DFT results

LAK on r2SCAN geometries gives an In atom (with a share of the trapped electrons; neighbours O at 2.12, 2.14, 2.14 and 2.25 Å; nearest metal In at 3.18 Å; 2.01 Å from the defect) at an O vacancy (charge 0; the missing O was bonded to 3 In; nearest metals In at 1.9 Å, In at 2.0 Å, In at 2.6 Å, Ga at 2.7 Å and Ga at 3.2 Å) in amorphous In-Ga-Zn oxide (In:Ga:Zn = 2:1:3) (remark: such values missed their lab check, which had only other elements; a learned potential made the glass; the sign means little, as η is near 1) a quadrupole coupling C_Q of ¹¹⁵In of 83 MHz and a field-gradient asymmetry η of 0.73.
DFT-r2SCAN gives an In atom (bonded to 5 O; to 6 O without the defect; 2.34 Å from the defect) at an O vacancy holding one H (charge -1; as H on metal; the missing O was bonded to 4 In; nearest metals In at 2.1 Å, In at 2.2 Å, In at 2.3 Å, In at 2.4 Å and Ga at 2.7 Å) in amorphous indium-gallium oxide (2:1 In:Ga) (remark: such values missed their lab check, which had only other elements; a learned potential made the glass; it may ionize in a larger cell; metals trap two of the electrons, and in HSE06 such forms are almost never as stable as charge +1) a quadrupole coupling C_Q of ¹¹⁵In of -222 MHz and a field-gradient asymmetry η of 0.74.
HSE06 on r2SCAN geometries predicts that an In atom (bonded to 5 O at 2.06 to 2.21 Å) in amorphous indium-gallium oxide (1:2 In:Ga) (defect-free, quenched sample 3) (remark: such values missed their lab check, which had only other elements; a learned potential made the glass) has a quadrupole coupling C_Q of ¹¹⁵In of -124 MHz.
LAK on r2SCAN geometries predicts that an In atom (bonded to 6 O; 3.12 Å from the defect) at an O vacancy (charge +2; the missing O was bonded to 3 In; nearest metals In at 2.2 Å, In at 2.3 Å, In at 2.4 Å, In at 3.1 Å and In at 3.2 Å) in amorphous-phase In₂O₃ (remark: such values missed their lab check, which had only other elements; a learned potential made the glass) has a quadrupole coupling C_Q of ¹¹⁵In of -73 MHz.
LAK on r2SCAN geometries predicts that an In atom (bonded to 6 O; 3.94 Å from the defect) at an O vacancy holding one H (charge -1; as H on metal; the missing O was bonded to 2 In and 1 Ga; nearest metals Ga at 1.7 Å, In at 1.8 Å, In at 2.2 Å, Ga at 3.1 Å and Ga at 3.4 Å) in amorphous InGaZnO_x (In/Ga/Zn molar ratio 3/2/1) (remark: such values missed their lab check, which had only other elements; a learned potential made the glass; it may ionize in a larger cell; metals trap two of the electrons, and in HSE06 such forms are almost never as stable as charge +1) has a quadrupole coupling C_Q of ¹¹⁵In of 142 MHz.
HSE06 on r2SCAN geometries predicts that an In atom (bonded to 5 O at 2.04 to 2.17 Å) (the lower in coupling of 2 such) in amorphous indium-zinc oxide (2:1 In:Zn) (defect-free, quenched sample 6) (remark: such values missed their lab check, which had only other elements; a learned potential made the glass) has a quadrupole coupling C_Q of ¹¹⁵In of -208 MHz.
HSE06 on r2SCAN geometries predicts that an In atom (bonded to 6 O; 3.12 Å from the defect) at interstitial H (charge +1; as a hydroxyl; nearest metals In at 2.5 Å, In at 2.5 Å, Ga at 2.5 Å, Ga at 2.5 Å and In at 2.9 Å) in amorphous InGaZnO_x (In/Ga/Zn molar ratio 2/1/1) (remark: such values missed their lab check, which had only other elements; a learned potential made the glass) has a quadrupole coupling C_Q of ¹¹⁵In of -192 MHz.
HSE06 on r2SCAN geometries predicts that an In atom (bonded to 5 O at 2.11 to 2.22 Å) in amorphous indium-gallium oxide (1:1 In:Ga) (defect-free, quenched sample 6) (remark: such values missed their lab check, which had only other elements; a learned potential made the glass; the sign means little, as η is near 1) has a quadrupole coupling C_Q of ¹¹⁵In of -211 MHz.